Computed values

According to r2SCAN, orthorhombic Tb2Rh4Ga3 [Cmce, no. 64] has a density of 10.20 g/cm³, an energy above competing phases of -14 meV/atom and a states at Fermi level of 0.32 per eV per atom. At the r²SCAN+rVV10 level, Sn2Si2O7 [P-1] shows a density of 4.94 g/cm³, an energy above competing phases of 81 meV/atom and a cohesive energy of 5.70 eV/atom. According to r2SCAN, Fe2P-type Pt2Ge [P-62m, no. 189] has a root-mean-square Fermi velocity of 7.51 10⁵ m/s. According to r2SCAN, Nb3Mo13 [R-3m] has a formation energy of -0.06 eV/atom. According to r²SCAN+rVV10, monoclinic Sr2GaGeN [P2_1/m, no. 11] has a lattice thermal conductivity in its best direction at 300 K by the Boltzmann equation in r2SCAN of 5.98 W/(m K). According to r2SCAN, Sr2La2O5 [Cmce] (temperature: 300, carriers: electrons, doping: 19) has a mobility of electrons at 300 K by AMSET along the second-best axis of 12 cm²/(V s), a share of polar phonons in the pure crystal's scattering of electrons at 300 K of 98 %, a rate at which polar phonons scatter electrons in the pure crystal at 300 K of 121.0 per ps, a mobility with 10¹⁹ electrons per cm³ at 300 K by AMSET of 15 cm²/(V s), a conductivity with 10¹⁹ electrons per cm³ at 300 K by AMSET of 24 S/cm and a peak power factor with electrons at 300 K by AMSET along the best axis of 8.7 μW/(cm K²). At the r²SCAN+rVV10 level, orthorhombic CsDyBeTe3 [Cmcm, no. 63] shows a density of 5.49 g/cm³ and an energy above competing phases of 22 meV/atom. At the r2SCAN level, orthorhombic Mn6Co5Ge [Pmmm, no. 47] shows a bulk modulus of 159 GPa. According to r2SCAN, the (151) surface of TiNb4In [Cmmm] has a work function of 4.16 eV. At the r²SCAN+rVV10 level, the (001) surface of tetragonal Fe5Al6 [I4/mmm, no. 139] shows a surface energy of 1.67 J/m2. According to HSE06, monoclinic Cu2CdGeTeSe3 [Cm, no. 8] has a theoretical least direct gap of 0.79 eV. At the r²SCAN+rVV10 level, rhombohedral CaBi2Te4 [R-3m, no. 166] shows a formation energy of -0.72 eV/atom. At the r²SCAN+rVV10 level, cubic Li4Mg3Bi [Im-3m, no. 229] shows a formation energy of -0.20 eV/atom. According to r²SCAN+rVV10, the (01-13) surface of trigonal Bi4Te [P-3m1, no. 164] has a surface energy of 0.48 J/m2. According to HSE06 with spin-orbit coupling, triclinic Ag2HgSnTeSe3 [P1, no. 1] has a valley splitting of the valence edge in HSE06 of 0.000 meV and an excess of the least direct gap over the band gap with spin-orbit coupling in HSE06 of 0.00 eV. According to ensemble Monte Carlo (on r²SCAN's valleys corrected by HSE06), orthorhombic SrZnSe2 [Pmn2_1, no. 31] has a fall of the electrons' velocity between the field of its maximum and twice that field of 22 %, a maximum drift velocity of electrons of 1.01 10⁷ cm/s, a field at which electrons reach 90% of their maximum velocity of 92 kV/cm, an electron mobility along the field by Monte Carlo of 100 cm²/(V s), a field at the electrons' peak velocity of 120 kV/cm and a mean energy of electrons at 100 kV/cm of 0.240 eV.